Cl-covered Si(111), reaction P(SiH3)3(g) + Cl* → P(SiH3)2* + SiH3Cl(g) (exchange with a surface group; the two bonds swap partners) at a surface Si atom, 1.15 nm² cell by r2SCAN+rVV10 (remark: its k-points omit Γ, so the gap may be too wide) -> slab LUMO energy relative to vacuum after the reaction step (any gaseous product removed) -4.57 eV